Computed values

1. amorphous indium gallium zinc oxide with an atomic ratio of In:Ga:Zn = 1:2:1, O atom (bonded to 3 Ga; 3.55 Å from the defect) at an O vacancy holding two H (charge 0; as two H on metals; the missing O was bonded to 1 In, 2 Ga and 1 Zn; nearest metals Zn at 1.9 Å, Ga at 2.0 Å, In at 2.2 Å, Ga at 3.0 Å and Ga at 3.2 Å): LAK on r²SCAN geometries (remark: such values missed their lab check; a learned potential made the glass; includes a lasting rearrangement of the glass) ¹⁷O QCC (C_Q) 4.25 MHz
2. amorphous indium gallium zinc oxide with an atomic ratio of In:Ga:Zn = 1:4:1, O atom (bonded to 2 Ga and 1 Zn; 2.91 Å from the defect) at an O vacancy holding two H (charge +2; as one H on metal and a hydroxyl; the missing O was bonded to 3 Ga; nearest metals Ga at 1.8 Å, Ga at 2.4 Å, Ga at 2.8 Å, Ga at 2.9 Å and Ga at 3.1 Å): LAK on r²SCAN geometries (remark: such values missed their lab check; a learned potential made the glass; the sign means little, as η is near 1) ¹⁷O QCC (C_Q) 3.64 MHz
3. amorphous indium gallium zinc oxide with an atomic ratio of In:Ga:Zn = 2:1:2, O atom (bonded to 1 In and 2 Zn; 3.13 Å from the defect) at interstitial H (charge +1; as a hydroxyl; nearest metals In at 2.5 Å, Zn at 2.7 Å, In at 2.8 Å, Ga at 2.9 Å and In at 3.1 Å): LAK on r²SCAN geometries (remark: such values missed their lab check; a learned potential made the glass) ¹⁷O QCC (C_Q) 3.81 MHz
4. amorphous indium gallium zinc oxide with an atomic ratio of In:Ga:Zn = 3:1:2, O atom (bonded to 4 In; 2.90 Å from the defect) at an O vacancy holding one H (charge +1; as H on metal; the missing O was bonded to 3 In and 1 Zn; nearest metals Zn at 2.0 Å, In at 2.2 Å, In at 2.5 Å, In at 2.5 Å and In at 3.6 Å): LAK on r²SCAN geometries (remark: such values missed their lab check; a learned potential made the glass) ¹⁷O QCC (C_Q) 2.63 MHz
5. amorphous indium gallium zinc oxide with an atomic ratio of In:Ga:Zn = 2:2:1, O atom (bonded to 1 In, 1 Ga and 1 Zn; 3.36 Å from the defect) at interstitial H (charge +1; as a hydroxyl; nearest metals Ga at 2.3 Å, Ga at 2.5 Å, Ga at 2.6 Å, In at 2.7 Å and In at 3.5 Å): LAK on r²SCAN geometries (remark: such values missed their lab check; a learned potential made the glass; includes a lasting rearrangement of the glass) ¹⁷O QCC (C_Q) 5.44 MHz
6. melt-quenched amorphous InGaZnO4 (quench rate 3 K/ps), O atom (bonded to 2 Ga and 1 Zn; 3.72 Å from the defect) at an O vacancy holding two H (charge +2; as one H on metal and a hydroxyl; the missing O was bonded to 2 In, 1 Ga and 1 Zn; nearest metals Ga at 1.9 Å, Zn at 2.1 Å, In at 2.3 Å, In at 2.5 Å and Zn at 3.3 Å): LAK on r²SCAN geometries (remark: such values missed their lab check; a learned potential made the glass; the sign means little, as η is near 1) ¹⁷O QCC (C_Q) 2.94 MHz
7. amorphous indium gallium zinc oxide with an atomic ratio of In:Ga:Zn = 2:1:1, O atom (bonded to 4 In at 2.07 to 2.39 Å), quenched structure 2, no defects: LAK on r²SCAN geometries (remark: such values missed their lab check; a learned potential made the glass) ¹⁷O QCC (C_Q) -4.05 MHz
8. amorphous In-Zn-O with In:Zn = 1:3, O atom (bonded to 1 In and 3 Zn; 2.60 Å from the defect) at an O vacancy holding one H (charge +1; as H on metal; the missing O was bonded to 1 In and 3 Zn; nearest metals Zn at 1.9 Å, In at 2.1 Å, Zn at 2.3 Å, Zn at 2.8 Å and Zn at 3.2 Å): HSE06 on r²SCAN geometries (remark: such values missed their lab check; a learned potential made the glass; the sign means little, as η is near 1) ¹⁷O QCC (C_Q) -1.96 MHz
9. amorphous Ga-Zn-O with Ga:Zn = 1:1, O atom (bonded to 2 Ga and 1 Zn; 2.71 Å from the defect) at interstitial H (charge +1; as a hydroxyl; nearest metals Zn at 2.3 Å, Zn at 2.4 Å, Zn at 2.5 Å, Zn at 2.8 Å and Zn at 3.2 Å): r2SCAN meta-GGA (remark: such values missed their lab check; a learned potential made the glass) ¹⁷O QCC (C_Q) 5.35 MHz, η (EFG) 0.38
10. amorphous In-Ga-Zn oxide (In:Ga:Zn = 4:2:3), O atom (bonded to 2 In and 2 Zn at 2.02 to 2.26 Å), defect-free, quenched sample 3: HSE06 on r²SCAN geometries (remark: such values missed their lab check; a learned potential made the glass) ¹⁷O QCC (C_Q) -1.52 MHz
11. amorphous In-Ga-Zn oxide (In:Ga:Zn = 1:1:2), O atom (bonded to 3 In and 1 Ga; 3.45 Å from the defect) at an O vacancy holding one H (charge -1; as H on metal; the missing O was bonded to 1 Ga and 2 Zn; nearest metals Zn at 1.6 Å, Zn at 1.9 Å, Ga at 2.0 Å, Zn at 2.9 Å and Ga at 3.3 Å): HSE06 on r²SCAN geometries (remark: such values missed their lab check; a learned potential made the glass; it may ionize in a larger cell; metals trap two of the electrons, and in HSE06 such forms are almost never as stable as charge +1) ¹⁷O QCC (C_Q) 3.14 MHz
12. amorphous In-Ga oxide (In:Ga = 3:1), O atom (bonded to 2 In and 1 Ga; 2.67 Å from the defect) at interstitial H (charge -1; as H on metal; nearest metals In at 1.8 Å, In at 1.9 Å, Ga at 2.8 Å, Ga at 3.0 Å and Ga at 3.7 Å): LAK on r²SCAN geometries (remark: such values missed their lab check; a learned potential made the glass; usually not the lowest form at this charge) ¹⁷O QCC (C_Q) 4.95 MHz